DFT results

perovskite-phase CaHfO3 (pseudomorphic (110) layer, equibiaxial strain 0%, crystal symmetry P-1, pseudocubic axis convention a ≤ b) was studied in LDA (remark: the same calculation in r2SCAN+rVV10 missed its lab check; r2SCAN+rVV10 missed a lab check of how strain shifts anatase's soft mode), where its fraction of the a-axis ionic permittivity due to the soft mode equals 0.42 and its ratio of the soft-mode dielectric strength to the ionic permittivity along b equals 0.24.